Crystal  Space group  Theory  Result
SnBa2O4  Pbam  r²SCAN+D3(BJ)  formation energy -2.5 eV/atom
K3HF2  P-3m1  LDA  electron effective mass 0.53 m_e